Calculated properties

## ZnSnO3 (amorphous), reaction Sn-O + NH3 → Sn-NH2 + H-O of one molecule with one Sn-O bond, typical site, 2.06 Å Sn–O bond between the attacked Sn (bonded to 6 O) and the leaving O (bonded to 2 Zn and 2 Sn, at 91°, 98° and 104° to the bond), product side
r2SCAN+rVV10 results
remark: a learned potential made the glass; other bonds change too; the attacked bond doesn't fully break
Bader charge of the attacked Sn: 2.50 e
Bader charge of the leaving O: -1.32 e
Bader charge of the molecule's N: -1.42 e
Bader charge of the transferred H: 0.63 e

## SnO2 (amorphous), reaction Sn-O + NH3 → Sn-NH2 + H-O of one molecule with one Sn-O bond, at a single Sn–O bond (length 2.04 Å) picked for a low-lying product, the Sn attacked having 6 O bonded and the O leaving having 2 Sn, angled 141° to the bond, product structure
r2SCAN+rVV10 results
remark: a learned potential made the glass; other bonds change too
Bader charge of the attacked Sn: 2.54 e
Bader charge of the leaving O: -1.33 e
Bader charge of the molecule's N: -1.42 e
Bader charge of the transferred H: 0.65 e